First-principles data

compound & symmetry & case & theory & remark & result \\
\hline
Hf2ZrSe3Te3 & P3m1 & neutral Hf vacancy (site 2 of 2), 36-atom cell & r²SCAN & - & DOS within ~0.4 eV of E$_F$ 0.225 states/eV per atom \\
PdAuSn$_8$(010) slab & No. 21 & 5.8 Å thick film & GGA-PBEsol & - & ⟨d$_{NN}$⟩ 2.757 Å; vertical distance between the film's topmost and bottommost nuclei 2.741 Å; shortest interatomic distance d$_{min}$ 2.748 Å \\
ordered InTe$_{0.5}$Se$_{0.5}$ & No. 160 & sheet, 2-layer stack & PBE+D4 & doubtful & conduction band minimum below the vacuum level 4.3 eV \\
vacancy-ordered double perovskite Cs$_2$SnCl$_6$(110) slab & - & 14.6 Å thick film & PBEsol+D3(BJ) & - & conduction band minimum below the vacuum level 4.3 eV \\
BaSrMnSnO6 & P3m1 & - & GGA-PBE & doubtful: the cell and its end members may not have kept one structure & mixing energy relative to Ba$_2$MnSnO$_6$ and Sr$_2$MnSnO$_6$ in the P$\bar{3}$m1 structure 4.956 meV/atom \\
In$_2$NAs & No. 160 & C-for-N substitution ($\mathrm{C_{N}}$), ε$_{biaxial}$ = -2%, strain plane (0001) in the ordered-cell basis, doping level 1/7 & r²SCAN & - & DOS within ~0.4 eV of E$_F$ 0.149 states/eV per atom \\
ordered Mg$_2$Sn$_{0.5}$Si$_{0.5}$O$_4$ & No. 216 & neutral Mg monovacancy ($\mathrm{V_{Mg}}$), 28-atom supercell & r²SCAN & - & mean outward NN displacement Δr around the defect 0.137 Å; maximum host-atom displacement 0.233 Å \\
alpha-WC & - & neutral C monovacancy ($\mathrm{V_{C}}$), 36-atom supercell & SCAN & doubtful & DOS within ~0.4 eV of E$_F$ 0.183 states/eV per atom \\
Ba3SrSi8 & R32 & - & PBE+D3 & - & calculated energy band gap 0.0 eV \\
MgNb$_2$O$_6$(100) slab & No. 113 & 4.8 Å thick film & GGA-PBEsol & - & valence band maximum below the vacuum level 8.0 eV \\
CoNiGeSi & P21/m & (001) surface, 5.9 Å film & optB88-vdW & - & workfunction 4.4 eV \\
SnGe3S2Te2 & Pm & - & GGA-PBE & - & volume per atom 26 Å³/atom \\
In$_3$Ga$_2$AlP$_6$ & No. 156 & Hg-for-Ga substitution ($\mathrm{Hg_{Ga}}$) (site 1 of 2), on 1 of 6 sublattice sites & GGA-PBE & doubtful & ΔE$_{sub}$ 1.7 eV \\
ordered ZnSn$_{0.5}$Si$_{0.25}$Ge$_{0.25}$N$_2$ & No. 1 & - & HSE06@PBE & - & calculated energy band gap 2.6 eV \\
TlBiTe$_2$(10$\bar{1}$0) slab & No. 166 & 4.0 Å thick film & GGA-PBE & - & ⟨d$_{NN}$⟩ 3.074 Å; vertical distance between the film's topmost and bottommost nuclei 4.193 Å; shortest interatomic distance d$_{min}$ 2.847 Å \\
γ-TiCu & P4/nmm & (100) surface, 10.9 Å film & GGA-PBEsol & - & workfunction 3.6 eV \\